DFT results

At the DD-PBE0 on HSE06 geometries level, Hf on Al's site next to Y on Al's site in wurtzite AlN (space group P63mc) (charge -1, spin 1, about Cs symmetry, nucleus: Al with 4 N at 1.86 to 1.93 Å, 3.05 Å from the atom with the most spin) shows a quadrupole coupling eQVzz/h of ²⁷Al of -3.13 MHz and a net spin on the atom (in its Voronoi cell) of 0.014 electrons. According to HSE06, Mg on Al's site next to N on O's site in α-Al2O3 (space group R-3c) (charge 0, spin 1, about C1 symmetry, nucleus: Al with 5 O at 1.83 to 1.96 Å and 1 N at 1.93 Å, 1.93 Å from the atom with the most spin) has a quadrupole coupling eQVzz/h of ²⁷Al of -3.36 MHz, a field-gradient asymmetry η of 0.66, a net spin on the atom (in its Voronoi cell) of 0.003 electrons, a net s spin on the atom (in its PAW sphere) of -0.004 electrons, a net p spin on the atom (in its PAW sphere) of -0.003 electrons and a net d spin on the atom (in its PAW sphere) of 0.003 electrons.